DFT results

Compound, Symmetry, Case, Method, Remark, Result
tetragonal Ba2MgAu4Zn3, P-4m2, -, WC, -, average DOS within approximately ±0.4 eV of the Fermi level 0.496 states/eV per atom
trigonal ZrTi5C6, P-3m1, "neutral titanium vacancy defect (site 2 of 3), 48-atom host supercell", DFT (LDA), doubtful: the cell's symmetry or starting geometry may have kept it from a lower structure, average DOS within approximately ±0.4 eV of the Fermi level 0.248 states/eV per atom
cubic Sc3SiC, Pm-3m, -, mBEEF, -, average DOS within approximately ±0.4 eV of the Fermi level 0.435 states/eV per atom
tetragonal La8IrPt5, I-4, "neutral iridium on the platinum site (site 2 of 2), 28-atom host supercell", r²SCAN+SOC, -, average DOS within approximately ±0.4 eV of the Fermi level 0.785 states/eV per atom
Ta2IrGa3, P63/mmc, -, N12, "doubtful: the average over energy may be far from the value at the Fermi level itself, and can even change the other way", average DOS within approximately ±0.4 eV of the Fermi level 0.509 states/eV per atom
tetragonal SrAuZn2Sn, I4mm, "germanium at the tin position, x_Ge = 20%", hybrid DFT (HSE06), -, average DOS within approximately ±0.4 eV of the Fermi level 0.292 states/eV per atom
monoclinic WSi7C8, Pm, "germanium at the carbon position (site 2 of 8), 1 out of 16", r²SCAN+SOC, -, average DOS within approximately ±0.4 eV of the Fermi level 0.152 states/eV per atom
hexagonal Sr3RhN3, P63/m, "neutral nitrogen vacancy defect, 28-atom host supercell", HSEsol, -, average DOS within approximately ±0.4 eV of the Fermi level 0.270 states/eV per atom
orthorhombic Mn2FeGe3, Cmmm, -, DFT (PBEsol), -, average DOS within approximately ±0.4 eV of the Fermi level 0.552 states/eV per atom; spin polarization near the Fermi level -21.09 %; max. atomic spin moment ms 1.928 μB
tetragonal MgAu5Al, P4/mmm, -, DFT (PBEsol), -, average DOS within approximately ±0.4 eV of the Fermi level 0.289 states/eV per atom
monoclinic ordered Sn0.6Ge0.4, C2, "arsenic at the tin position (site 1 of 6), 1 out of 18", DFT (PBEsol), -, average DOS within approximately ±0.4 eV of the Fermi level 0.170 states/eV per atom
Nb3Ge2, P4/mbm, "neutral Ge-on-Nb antisite (6-fold site), 30-atom cell", WC, -, average DOS within approximately ±0.4 eV of the Fermi level 0.535 states/eV per atom
monoclinic Al4Zr2C5, C2/m, "copper at the aluminum position (site 2 of 2), 1 out of 12", DFT (LDA), -, average DOS within approximately ±0.4 eV of the Fermi level 0.262 states/eV per atom
Ba4Sr5Ir, I4/mmm, "neutral Sr vacancy (14-fold site), 30-atom cell", DFT (r2SCAN), -, average DOS within approximately ±0.4 eV of the Fermi level 1.163 states/eV per atom
La6Sb5Se, C2/m, "Y substituting for La (site 1 of 2), 1 in 18", DFT (PBEsol), -, average DOS within approximately ±0.4 eV of the Fermi level 0.259 states/eV per atom
hexagonal Zr3Co2PtAl3, P-62m, "ruthenium at the cobalt position, 1 out of 6", DFT (r2SCAN), -, average DOS within approximately ±0.4 eV of the Fermi level 0.556 states/eV per atom
tetragonal Ca2MgZnBi4, I-4m2, -, WC, doubtful, average DOS within approximately ±0.4 eV of the Fermi level 0.182 states/eV per atom
rhombohedral Mg2Ni3As, R-3m, -, DFT (LDA), -, average DOS within approximately ±0.4 eV of the Fermi level 0.504 states/eV per atom
B2 RuSi, -, -, mBEEF, -, average DOS within approximately ±0.4 eV of the Fermi level 0.141 states/eV per atom
tetragonal Sc2TiN3, I4/mmm, -, DFT (r2SCAN), -, average DOS within approximately ±0.4 eV of the Fermi level 0.232 states/eV per atom
orthorhombic ordered Si2.5Ge0.5C2, Imm2, -, DFT (PBEsol), -, average DOS within approximately ±0.4 eV of the Fermi level 0.099 states/eV per atom; Ge3C2–Si3C2 mixing energy (Imm2 endmembers as reference) -64.93 meV atom⁻¹
VMoSiGe3, Cm, -, rSCAN, -, average DOS within approximately ±0.4 eV of the Fermi level 0.338 states/eV per atom
Mg9In2Al, P4/mmm, -, TM, -, average DOS within approximately ±0.4 eV of the Fermi level 0.407 states/eV per atom
tetragonal Co2NiAg, P4/mmm, -, BEEF-vdW, -, average DOS within approximately ±0.4 eV of the Fermi level 1.281 states/eV per atom; spin polarization near the Fermi level -78.33 %; max. atomic spin moment ms 1.741 μB